First-principles data

With DFT-r2SCAN, we obtain for interstitial O in amorphous In-Zn oxide (In:Zn = 1:5) (at a site where it rests at charge 0 as a peroxide ion, with O bonded to In at 2.19 Å, Zn at 2.32 Å, and O bonded to Zn at 1.99 Å, Zn at 2.02 Å, In at 2.34 Å) (remark: a learned potential made the glass; not checked against measurements, and a related check on crystals missed; a single hole may be bound too weakly; one site in one model) a (-1/-2) CTL below the CBM of 0.65 eV and a (-1/-2) CTL above the VBM of 0.27 eV.

With r2SCAN-D4//PBE0-D3(BJ), we obtain for the gas-phase reaction VO(NMe2)3 → V(O)H(NMe2)2 + MeN=CH2 (remark: not checked against measurements) a single-step enthalpy barrier at 298 K of 207.7 kJ/mol.